Calculated properties

At the r2SCAN level, Au2 O4 Sr1 (space group I4_1/a, No. 88) shows a root-mean-square displacement of Sr along one axis at 298 K of 0.083 Å, a root-mean-square displacement of Au along one axis at 298 K of 0.066 Å and a root-mean-square displacement of O along one axis at 298 K of 0.084 Å.
According to r2SCAN, B1 Li1 O4 Si1 (space group I-4, No. 82) has a root-mean-square displacement of Li along one axis at 298 K of 0.112 Å, a root-mean-square displacement of Si along one axis at 298 K of 0.059 Å, a root-mean-square displacement of B along one axis at 298 K of 0.066 Å and a root-mean-square displacement of O along one axis at 298 K of 0.073 Å.
According to r2SCAN, zinc orthoarsenite (space group P2_1/c, No. 14) has a root-mean-square displacement of Zn along one axis at 298 K of 0.110 Å, a root-mean-square displacement of As along one axis at 298 K of 0.103 Å and a root-mean-square displacement of O along one axis at 298 K of 0.123 Å.
At the r2SCAN+U level, FeSc2VO6 (space group P1) shows a root-mean-square displacement of Fe along one axis at 298 K of 0.075 Å, a root-mean-square displacement of Sc along one axis at 298 K of 0.070 Å, a root-mean-square displacement of V along one axis at 298 K of 0.064 Å and a root-mean-square displacement of O along one axis at 298 K of 0.076 Å.
According to r2SCAN, Bi1 Mg2 O6 Y1 (space group R3, No. 146) has a root-mean-square displacement of Y along one axis at 298 K of 0.070 Å, a root-mean-square displacement of Bi along one axis at 298 K of 0.057 Å, a root-mean-square displacement of Mg along one axis at 298 K of 0.075 Å and a root-mean-square displacement of O along one axis at 298 K of 0.078 Å.
According to r2SCAN, Ca1 Lu2 O4 (space group Cmcm, No. 63) has a root-mean-square displacement of Ca along one axis at 298 K of 0.089 Å, a root-mean-square displacement of Lu along one axis at 298 K of 0.064 Å and a root-mean-square displacement of O along one axis at 298 K of 0.077 Å.
At the r2SCAN level, antifluorite Na2S (space group Fm-3m) shows a root-mean-square displacement of Na along one axis at 298 K of 0.130 Å and a root-mean-square displacement of S along one axis at 298 K of 0.108 Å.
At the r2SCAN+rVV10 level, Ca6ZrSe8 (space group Fm-3m) shows a root-mean-square displacement of Ca along one axis at 298 K of 0.098 Å, a root-mean-square displacement of Zr along one axis at 298 K of 0.093 Å and a root-mean-square displacement of Se along one axis at 298 K of 0.091 Å.
According to r2SCAN+rVV10, gallium triiodide (space group P2_1/c, No. 14) has a root-mean-square displacement of Ga along one axis at 298 K of 0.167 Å and a root-mean-square displacement of I along one axis at 298 K of 0.186 Å.
According to r2SCAN, pyrochlore dysprosium titanate has a root-mean-square displacement of Dy along one axis at 298 K of 0.112 Å, a root-mean-square displacement of Ti along one axis at 298 K of 0.102 Å and a root-mean-square displacement of O along one axis at 298 K of 0.076 Å.
At the r2SCAN level, Ca1 Ga1 Ge1 N1 Sr1 (space group P2_1/m, No. 11) shows a root-mean-square displacement of Sr along one axis at 298 K of 0.096 Å, a root-mean-square displacement of Ca along one axis at 298 K of 0.093 Å, a root-mean-square displacement of Ga along one axis at 298 K of 0.090 Å, a root-mean-square displacement of Ge along one axis at 298 K of 0.097 Å and a root-mean-square displacement of N along one axis at 298 K of 0.096 Å.
At the r2SCAN level, H5 Rb3 Zn1 (space group I4/mcm, No. 140) shows a root-mean-square displacement of Rb along one axis at 298 K of 0.171 Å, a root-mean-square displacement of Zn along one axis at 298 K of 0.142 Å and a root-mean-square displacement of H along one axis at 298 K of 0.225 Å.
According to r2SCAN, Ba2 Cu1 O6 Te1 (space group I4/mmm, No. 139) has a root-mean-square displacement of Ba along one axis at 298 K of 0.077 Å, a root-mean-square displacement of Cu along one axis at 298 K of 0.077 Å, a root-mean-square displacement of Te along one axis at 298 K of 0.056 Å and a root-mean-square displacement of O along one axis at 298 K of 0.095 Å.
According to r2SCAN, Li1 Na1 Nb2 Se4 (space group P-3m1, No. 164) has a root-mean-square displacement of Na along one axis at 298 K of 0.116 Å, a root-mean-square displacement of Li along one axis at 298 K of 0.140 Å, a root-mean-square displacement of Nb along one axis at 298 K of 0.068 Å and a root-mean-square displacement of Se along one axis at 298 K of 0.076 Å.
At the r2SCAN level, zinc oxide (space group R3m, No. 160) shows a root-mean-square displacement of Zn along one axis at 298 K of 0.088 Å and a root-mean-square displacement of O along one axis at 298 K of 0.085 Å.
At the r2SCAN level, Al1 Fe1 Hf1 Ir1 (space group F-43m, No. 216) shows a root-mean-square displacement of Hf along one axis at 298 K of 0.051 Å, a root-mean-square displacement of Fe along one axis at 298 K of 0.059 Å, a root-mean-square displacement of Ir along one axis at 298 K of 0.052 Å and a root-mean-square displacement of Al along one axis at 298 K of 0.065 Å.
At the r2SCAN+U level, Ba1 F5 Mn1 (space group P2_12_12_1, No. 19) shows a root-mean-square displacement of Ba along one axis at 298 K of 0.105 Å, a root-mean-square displacement of Mn along one axis at 298 K of 0.094 Å and a root-mean-square displacement of F along one axis at 298 K of 0.128 Å.
At the r2SCAN+rVV10 level, Se2 Te1 (space group C2, No. 5) shows a root-mean-square displacement of Te along one axis at 298 K of 0.133 Å and a root-mean-square displacement of Se along one axis at 298 K of 0.141 Å.
According to r2SCAN, Ag2 Be1 Ge1 O4 (space group I-4, No. 82) has a root-mean-square displacement of Ag along one axis at 298 K of 0.126 Å, a root-mean-square displacement of Be along one axis at 298 K of 0.087 Å, a root-mean-square displacement of Ge along one axis at 298 K of 0.076 Å and a root-mean-square displacement of O along one axis at 298 K of 0.097 Å.
According to r2SCAN+rVV10, Cs3 La1 S6 Y2 (space group C2/m, No. 12) has a root-mean-square displacement of Cs along one axis at 298 K of 0.130 Å, a root-mean-square displacement of La along one axis at 298 K of 0.091 Å, a root-mean-square displacement of Y along one axis at 298 K of 0.089 Å and a root-mean-square displacement of S along one axis at 298 K of 0.098 Å.
At the r2SCAN level, lithium indium molybdate (space group C2/c, No. 15) shows a root-mean-square displacement of Li along one axis at 298 K of 0.135 Å, a root-mean-square displacement of In along one axis at 298 K of 0.071 Å, a root-mean-square displacement of Mo along one axis at 298 K of 0.066 Å and a root-mean-square displacement of O along one axis at 298 K of 0.086 Å.
According to r2SCAN+rVV10, vacancy-ordered double perovskite rubidium hexachlorotitanate has a root-mean-square displacement of Rb along one axis at 298 K of 0.165 Å, a root-mean-square displacement of Ti along one axis at 298 K of 0.132 Å and a root-mean-square displacement of Cl along one axis at 298 K of 0.157 Å.
According to r2SCAN, alpha-MnS (space group Fm-3m) has a root-mean-square displacement of Mn along one axis at 298 K of 0.106 Å and a root-mean-square displacement of S along one axis at 298 K of 0.087 Å.
According to r2SCAN, magnesium zirconate (space group R-3, No. 148) has a root-mean-square displacement of Mg along one axis at 298 K of 0.075 Å, a root-mean-square displacement of Zr along one axis at 298 K of 0.062 Å and a root-mean-square displacement of O along one axis at 298 K of 0.074 Å.